Calculated properties

* Ge3Si7 in Cm: PET-OMat-S (machine-learned potential) G_VRH 56.55 GPa, VRH Young's modulus 136.4 GPa, polycrystalline Poisson's ratio ν (Hill average) 0.206, empirically estimated Vickers hardness 8.539 GPa, polycrystalline longitudinal elastic wave velocity vl 6.872 km/s, aggregate shear-wave velocity VS 4.182 km/s
* Ca4AsSe2Cl in I4/mmm: DFT (LDA) G_VRH 33.99 GPa, VRH Young's modulus 84.02 GPa, C11 132.7 GPa, C12 17.93 GPa, C13 18.63 GPa
* BiNbO4 in P2/c: DFT (r2SCAN) G_VRH 56.01 GPa, VRH Young's modulus 147.3 GPa, polycrystalline Poisson's ratio ν (Hill average) 0.315, polycrystalline longitudinal elastic wave velocity vl 5.202 km/s, aggregate shear-wave velocity VS 2.705 km/s
* cubic LaHg2Cd in Fm-3m, cubic, using the LaHg2Tl cell parameters: DFT (LDA) G_VRH 15.47 GPa, VRH Young's modulus 42.55 GPa, C11 75.21 GPa, C12 48.01 GPa, C44 16.85 GPa, polycrystalline Poisson's ratio ν (Hill average) 0.376